Calculated properties

Q: What does r²SCAN shifted to the HSE06 gap + SOC give for RbPbTaS4 (P21/m)?
A: The refractive index approximately perpendicular to (001) at a wavelength of 589 nm is 2.46, the refractive index nb at 589 nm is 2.52 and the 589 nm refractive index along an indicatrix axis inclined at 3° to a is 2.68.

Task: estimate the r²SCAN+rVV10 shifted to the HSE06 gap result for kermesite (Sb2OS2) (P-1).
Answer: 589 nm refractive index along an indicatrix axis inclined at 39° to a 3.08, n at 589 nm along the indicatrix axis 53° from the crystallographic c axis 3.14 and refractive index nb at 589 nm 3.34
In experiments on Sb2OS2 (P-1), the refractive index is 2.75 (kermesite, at 589 nm, anisotropic crystal).

Q: What does r²SCAN shifted to the HSE06 gap give for Ba2Zn2As2O (C2/m)?
A: The 589 nm index of refraction with vibration direction approximately normal to (100) is 3.07, the n at 589 nm along the indicatrix axis 6° from the crystallographic c axis is 3.41 and the refractive index nb at 589 nm is 3.53.

Task: estimate the r²SCAN+rVV10 shifted to the HSE06 gap result for AuPClF3 (Pnma).
Answer: refractive index along the a axis at 589 nm 1.92, refractive index nb at 589 nm 1.91 and index of refraction for c-polarized light (589 nm) 1.85

Task: estimate the r²SCAN shifted to the HSE06 gap result for Zr2TiPd4Sb4 (I-42m).
Answer: ordinary refractive index at 589 nm 5.03 and index of refraction for c-polarized light (589 nm) 4.83

Q: What does r²SCAN+U shifted to the HSE06 gap give for CrTiF6 (C2/m)?
A: The index of refraction for c-polarized light (589 nm) is 1.63, the refractive index nb at 589 nm is 1.65 and the refractive index along a* (λ = 589 nm) is 1.74.

Q: What does r²SCAN shifted to the HSE06 gap + SOC give for Pb2(Se2)(SeH)2 (P1)?
A: The n at 589 nm along the indicatrix axis 34° from the crystallographic c axis is 3.54, the 589 nm refractive index along an indicatrix axis inclined at 46° to b is 3.71 and the 589 nm refractive index along an indicatrix axis inclined at 45° to b is 4.72.

Task: estimate the r²SCAN shifted to the HSE06 gap result for NaCaGdF6 (P3).
Answer: ordinary refractive index at 589 nm 1.48 and index of refraction for c-polarized light (589 nm) 1.49